Calculated properties

According to HSE06, ZrSi (#63) has a mean density of states in a window of roughly ±0.4 eV centred on E_F of 0.304 states/eV per atom. According to PBEsol, Ni5Ge (#10) has a mean density of states in a window of roughly ±0.4 eV centred on E_F of 1.234 states/eV per atom, a spin polarization P close to the Fermi level of -17.36 %, a highest Γ-point phonon frequency of the simulation cell of 309.9 cm⁻¹ and a maximum local spin moment of 0.198 μB. At the r2SCAN level, NiPt3Cu8 (P-3m1) shows a mean density of states in a window of roughly ±0.4 eV centred on E_F of 0.412 states/eV per atom. According to PBEsol, PdLaMgSi2 (#22) has a mean density of states in a window of roughly ±0.4 eV centred on E_F of 0.269 states/eV per atom. According to r2SCAN, VPd2Cd (Cmmm) has a mean density of states in a window of roughly ±0.4 eV centred on E_F of 0.737 states/eV per atom and a highest Γ-point phonon frequency of the simulation cell of 271.1 cm⁻¹. At the r²SCAN+D3(BJ) level, Ti3ZrTe8 (#166) (-0.5% uniaxial strain along [1-100]) (remark: doubtful) shows a mean density of states in a window of roughly ±0.4 eV centred on E_F of 0.388 states/eV per atom. According to PBEsol, WAlO4 (P21/c) has a mean density of states in a window of roughly ±0.4 eV centred on E_F of 0.469 states/eV per atom, a Hill-averaged shear modulus G_H of 106.2 GPa, a Young's modulus E in the Hill approximation of 276.8 GPa, a total-energy difference E − E_C2/m of 128.0 meV atom⁻¹, a ν (Hill average) of 0.304 and a v_L (polycrystal) of 7.088 km/s. At the SCAN level, AlScB4 (#47) shows a mean density of states in a window of roughly ±0.4 eV centred on E_F of 0.201 states/eV per atom. According to PBEsol, Ru3Nb2Ti (#123) has a mean density of states in a window of roughly ±0.4 eV centred on E_F of 0.879 states/eV per atom. At the r2SCAN level, SnAl3Pd2 (#224) shows a mean density of states in a window of roughly ±0.4 eV centred on E_F of 0.338 states/eV per atom, a Hill-averaged shear modulus G_H of 40.64 GPa, a Young's modulus E in the Hill approximation of 109.4 GPa, a highest Γ-point phonon frequency of the simulation cell of 269.9 cm⁻¹, a ν (Hill average) of 0.346 and a v_L (polycrystal) of 5.270 km/s. According to r2SCAN, V2Sr3O6 (#139) has a mean density of states in a window of roughly ±0.4 eV centred on E_F of 0.364 states/eV per atom, a spin polarization P close to the Fermi level of 81.33 % and a maximum local spin moment of 1.435 μB. At the PBEsol level, ZnCuLaMg (#44) shows a mean density of states in a window of roughly ±0.4 eV centred on E_F of 0.534 states/eV per atom. At the PBEsol level, Ga2InZr6N3 (#12) shows a mean density of states in a window of roughly ±0.4 eV centred on E_F of 0.391 states/eV per atom, a Hill-averaged shear modulus G_H of 76.72 GPa, a Young's modulus E in the Hill approximation of 196.4 GPa, a ν (Hill average) of 0.280, a v_L (polycrystal) of 5.899 km/s and a v_t (polycrystal) of 3.262 km/s. At the mBEEF level, Ru7PdSi4 (#121) (on the lattice of PdPt7Si4) shows a mean density of states in a window of roughly ±0.4 eV centred on E_F of 1.117 states/eV per atom. According to r2SCAN, BaScP (P4/nmm) has a mean density of states in a window of roughly ±0.4 eV centred on E_F of 0.865 states/eV per atom and a highest Γ-point phonon frequency of the simulation cell of 316.8 cm⁻¹. According to PBEsol, AuCu3Ba8 (#12) has a mean density of states in a window of roughly ±0.4 eV centred on E_F of 0.922 states/eV per atom, a highest Γ-point phonon frequency of the simulation cell of 102.4 cm⁻¹ and an energy relative to the composition-weighted average of Ba2Cu and Ba2Au in their I4/mmm forms of 0.441 meV atom⁻¹. At the LDA level, Zr5HfC3N3 (#156) shows a mean density of states in a window of roughly ±0.4 eV centred on E_F of 0.261 states/eV per atom. According to PBEsol, VPd3 (Pm-3m) has a mean density of states in a window of roughly ±0.4 eV centred on E_F of 1.005 states/eV per atom, a spin polarization P close to the Fermi level of 75.94 %, a highest Γ-point phonon frequency of the simulation cell of 255.3 cm⁻¹ and a maximum local spin moment of 1.321 μB. According to rev-vdW-DF2, In2ZnHf (#12) has a mean density of states in a window of roughly ±0.4 eV centred on E_F of 0.341 states/eV per atom. According to PBEsol+SOC, SnCdZnO3 (P-3m1) has a mean density of states in a window of roughly ±0.4 eV centred on E_F of 0.127 states/eV per atom. According to r2SCAN, CoWZrSi2 (#22) has a mean density of states in a window of roughly ±0.4 eV centred on E_F of 0.603 states/eV per atom, a spin polarization P close to the Fermi level of -15.48 % and a maximum local spin moment of 1.575 μB. According to HSE06, ZnPtPdSc2 (#8) has a mean density of states in a window of roughly ±0.4 eV centred on E_F of 0.474 states/eV per atom, a highest Γ-point phonon frequency of the simulation cell of 266.2 cm⁻¹ and an energy relative to the composition-weighted average of Sc2Pd2Zn and Sc2Pt2Zn in their Immm forms of -8.129 meV atom⁻¹. At the HSE12 level, Pd2InCa (#123) shows a mean density of states in a window of roughly ±0.4 eV centred on E_F of 0.245 states/eV per atom. At the PBEsol level, Hg2Pb4Se5Te (#164) shows a mean density of states in a window of roughly ±0.4 eV centred on E_F of 0.211 states/eV per atom, a Hill-averaged shear modulus G_H of 18.65 GPa, a Young's modulus E in the Hill approximation of 50.44 GPa, a C11 of 80.89 GPa, a C12 of 46.06 GPa and a C13 of 45.28 GPa. According to HSE06, Pt3RhIr2Ti2 (#69) has a mean density of states in a window of roughly ±0.4 eV centred on E_F of 0.385 states/eV per atom, a Hill-averaged shear modulus G_H of 173.3 GPa, a Young's modulus E in the Hill approximation of 434.3 GPa, a highest Γ-point phonon frequency of the simulation cell of 247.3 cm⁻¹, an energy relative to the composition-weighted average of TiIrPt2 and TiIrRh2 in their P4/mmm forms of -25.60 meV atom⁻¹ and a ν (Hill average) of 0.253. According to SCAN, Ge3Sn4 (#160) has a mean density of states in a window of roughly ±0.4 eV centred on E_F of 0.099 states/eV per atom. According to HSE03, NiCo4 (I4/m) has a mean density of states in a window of roughly ±0.4 eV centred on E_F of 0.439 states/eV per atom, a spin polarization P close to the Fermi level of -53.75 % and a maximum local spin moment of 1.996 μB. According to HSEsol+SOC, CuBa2 (#12) has a mean density of states in a window of roughly ±0.4 eV centred on E_F of 0.834 states/eV per atom. According to PBEsol, Ni2In3Sn (Fmm2) has a mean density of states in a window of roughly ±0.4 eV centred on E_F of 0.488 states/eV per atom and a highest Γ-point phonon frequency of the simulation cell of 202.1 cm⁻¹. According to PBEsol, Ti3ZrN2 (#38) has a mean density of states in a window of roughly ±0.4 eV centred on E_F of 0.535 states/eV per atom, a Hill-averaged shear modulus G_H of 121.2 GPa, a Young's modulus E in the Hill approximation of 304.5 GPa, a highest Γ-point phonon frequency of the simulation cell of 621.4 cm⁻¹, an energy relative to the composition-weighted average of Zr2N and Ti2N in their Pnnm forms of 38.66 meV atom⁻¹ and a ν (Hill average) of 0.256. According to r²SCAN+rVV10, B2 AlRh has a mean density of states in a window of roughly ±0.4 eV centred on E_F of 0.309 states/eV per atom. According to r2SCAN, A15 IrMo3 has a mean density of states in a window of roughly ±0.4 eV centred on E_F of 1.073 states/eV per atom, a Hill-averaged shear modulus G_H of 118.4 GPa, a Young's modulus E in the Hill approximation of 314.0 GPa, a C11 of 539.4 GPa, a C12 of 182.1 GPa and a C44 of 89.34 GPa.